According to r2SCAN meta-GGA, tetragonal Sc8Al [I4/mmm, No. 139] has a mean Bader basin volume V_Bader of Sc of 21.0 Å³ and a mean Bader basin volume V_Bader of Al of 37.4 Å³.

According to r2SCAN meta-GGA, rhombohedral AgAl6 [R-3, No. 148] has a mean Bader basin volume V_Bader of Ag of 21.4 Å³ and a mean Bader basin volume V_Bader of Al of 15.4 Å³.

According to r2SCAN meta-GGA, monoclinic K3TlLa2O6 [C2/m, No. 12] has a mean Bader basin volume V_Bader of K of 19.3 Å³, a mean Bader basin volume V_Bader of Tl of 17.6 Å³, a mean Bader basin volume V_Bader of La of 19.0 Å³ and a mean Bader basin volume V_Bader of O of 16.4 Å³.

According to r2SCAN meta-GGA, trigonal LaScRh2Ga2 [P-3m1, No. 164] has a mean Bader basin volume V_Bader of La of 24.2 Å³, a mean Bader basin volume V_Bader of Sc of 10.2 Å³, a mean Bader basin volume V_Bader of Rh of 23.0 Å³ and a mean Bader basin volume V_Bader of Ga of 19.0 Å³.

According to r2SCAN meta-GGA, tetragonal Pd12Ga3Al [P4/mmm, No. 123] has a mean Bader basin volume V_Bader of Pd of 15.9 Å³, a mean Bader basin volume V_Bader of Ga of 11.9 Å³ and a mean Bader basin volume V_Bader of Al of 7.0 Å³.

According to r2SCAN meta-GGA, hexagonal LaCo3SiB [P6/mmm, No. 191] has a mean Bader basin volume V_Bader of La of 18.3 Å³, a mean Bader basin volume V_Bader of Co of 12.1 Å³, a mean Bader basin volume V_Bader of Si of 13.2 Å³ and a mean Bader basin volume V_Bader of B of 8.3 Å³.

According to r2SCAN meta-GGA, hexagonal EuCoOSe [P63mc, No. 186] has a mean Bader basin volume V_Bader of Eu of 18.4 Å³, a mean Bader basin volume V_Bader of Co of 13.5 Å³, a mean Bader basin volume V_Bader of O of 15.0 Å³ and a mean Bader basin volume V_Bader of Se of 27.9 Å³.

At the r2SCAN+rVV10 level, cubic Li6HgI8 [Fm-3m, No. 225] shows a mean Bader basin volume V_Bader of Li of 4.2 Å³, a mean Bader basin volume V_Bader of Hg of 22.4 Å³ and a mean Bader basin volume V_Bader of I of 47.6 Å³.